{"compound": "TmCl2F", "space_group": "Immm", "system": "Zr substituting for Tm", "method": "the study of a defect in HSE06 (with r²SCAN+rVV10's lattice and size correction)", "remark": "4f levels left out", "distance of the deepest charge transition level from the closer band edge, calculated with HSE06 [eV]": 2.00, "dopant donor ionisation energy from the conduction-band edge calculated with HSE06 [eV]": 2.00}
{"compound": "Li2ZnSnS4", "space_group": "I-42m", "system": "(101) facet", "method": "r²SCAN+rVV10", "surface energy γ [J/m^2]": 0.74}
{"compound": "Gd2Zr2N3", "space_group": "C2/m", "system": "neutral N vacancy, at the N-rich extreme", "method": "DFT (r2SCAN)", "formation enthalpy [eV]": 4.38}
{"compound": "Bi2InO6", "space_group": "P321", "method": "DFT (r2SCAN)", "elongation of the equilibrium morphology": 1, "particle flatness (Wulff model)": 1.26, "Wulff area fraction of the main facet family [%]": 47, "weighted surface energy of the Wulff shape [J/m^2]": 0.801, "energy of formation of a 5 nm nanocrystal [eV atom⁻¹]": -1.096, "Wadell sphericity of the Wulff polyhedron": 0.94}
{"compound": "UPt8", "space_group": "I4/mmm", "method": "DFT (r2SCAN)", "bulk modulus K [GPa]": 245}
{"compound": "ordered In0.5Al0.5Se", "space_group": "I4/mcm", "method": "r²SCAN+rVV10", "magnetic moment [Bohr magnetons per atom]": 0.00}
{"compound": "SrGe2", "space_group": "P-3m1", "system": "(02-21) facet", "method": "DFT (r2SCAN)", "work function φ [eV]": 3.56}
{"compound": "Sc2Co3Ru", "space_group": "P63/mmc", "system": "(0001) surface", "method": "DFT (r2SCAN)", "adsorption energy of the undissociated H2O molecule with the r²SCAN meta-GGA [eV]": -1.03}